DFT results

With r2SCAN+rVV10, we obtain for non-centrosymmetric orthorhombic Pca21 Hf0.5Zr0.5O2 with Se on 1.56% of the anion positions (zero stress, single Hf16Zr16O63Se SQS, single domain, axis 1 ∥ long axis, axis 3 ∥ P (fluorite reference)) (remark: not checked against measurements) a piezoelectric tensor element e33 of -1.42 C/m2, a piezoelectric tensor element e31 of -1.52 C/m2, a piezoelectric tensor element e32 of -1.46 C/m2, a piezoelectric tensor element e15 of -0.15 C/m2 and a piezoelectric tensor element e24 of 0.66 C/m2.

With DFT-r2SCAN, we obtain for Ga-doped polar orthorhombic ZrO2 (Pca2₁) with Ga on 12.5% of cation sites and charge-compensating vacancies on 3.12% of O sites ((111) film, 0% biaxial strain, Zr28Ga4O62 SQS cell, single domain, axis 1 = long axis, axis 3 ∥ P (fluorite reference)) (remark: not checked against measurements; the polar phase is strongly distorted) a piezoelectric tensor element e33 of -0.93 C/m2, a piezoelectric tensor element e31 of -0.52 C/m2, a piezoelectric tensor element e32 of -2.00 C/m2, a piezoelectric tensor element e15 of -0.15 C/m2 and a piezoelectric tensor element e24 of 0.91 C/m2.

Calculations on Al-doped polar orthorhombic Hf0.25Zr0.75O2 (Pca2₁) with Al on 6.25% of cation sites and charge-compensating vacancies on 1.56% of O sites (zero stress, single Zr23Hf7Al2O63 SQS, single domain, axis 1 ∥ long axis, axis 3 ∥ P (fluorite reference)) with DFT-PBEsol (remark: not checked against measurements; functionals disagree widely) yield a piezoelectric tensor element e33 of -1.45 C/m2.

Calculations on polar orthorhombic (Pca21) ZrO2 with Mg on 6.25% of the cation sites and Mo on 6.25% of the cation sites (zero stress, single Zr28Mg2Mo2O64 SQS, single domain, axis 1 ∥ long axis, axis 3 ∥ P (fluorite reference)) with r2SCAN+rVV10 (remark: not checked against measurements) yield a piezoelectric tensor element e33 of -1.95 C/m2, a piezoelectric tensor element e31 of -2.63 C/m2, a piezoelectric tensor element e32 of -2.20 C/m2, a piezoelectric tensor element e15 of -0.36 C/m2 and a piezoelectric tensor element e24 of 0.79 C/m2.

With DFT-HSE06, we obtain for wz-ZnS with a cation-site Ca concentration of 4.17% (zero pressure, one Zn46Ca2S48 SQS, single-domain state) (remark: not checked against measurements) a piezoelectric tensor element e33 of 0.25 C/m2, a piezoelectric tensor element e31 of -0.15 C/m2, a piezoelectric tensor element e15 of -0.11 C/m2 and an effective e31 of a clamped film of -0.24 C/m2.

With DFT-PBEsol, we obtain for polar orthorhombic (Pca21) HfO2 with Mg on 6.25% of the cation sites and Nb on 12.5% of the cation sites (zero stress, single Hf26Nb4Mg2O64 SQS, single domain, axis 1 ∥ long axis, axis 3 ∥ P (fluorite reference)) (remark: not checked against measurements) a piezoelectric tensor element e33 of -1.39 C/m2, a piezoelectric tensor element e31 of -2.07 C/m2, a piezoelectric tensor element e32 of -1.60 C/m2, a piezoelectric tensor element e15 of -0.27 C/m2 and a piezoelectric tensor element e24 of 0.69 C/m2.

Calculations on polar o-ZrO2 co-doped with cation-site Y (6.25%) and anion-site H (3.12%) (zero stress, single Zr30Y2O62H2 SQS, single domain, axis 1 ∥ long axis, axis 3 ∥ P (fluorite reference)) with r2SCAN+rVV10 (remark: not checked against measurements) yield a piezoelectric tensor element e33 of -1.55 C/m2, a piezoelectric tensor element e31 of -1.44 C/m2, a piezoelectric tensor element e32 of -1.80 C/m2, a piezoelectric tensor element e15 of -0.20 C/m2 and a piezoelectric tensor element e24 of 0.68 C/m2.

With DFT (LDA), we obtain for polar orthorhombic (Pca21) ZrO2 with Sn on 6.25% of the cation sites ((111) film, -2% biaxial strain, Zr30Sn2O64 SQS cell, single domain, axis 1 = long axis, axis 3 ∥ P (fluorite reference)) (remark: not checked against measurements) a piezoelectric tensor element e33 of -2.47 C/m2, a piezoelectric tensor element e31 of -1.16 C/m2, a piezoelectric tensor element e32 of -1.93 C/m2, a piezoelectric tensor element e15 of -0.13 C/m2 and a piezoelectric tensor element e24 of 0.73 C/m2.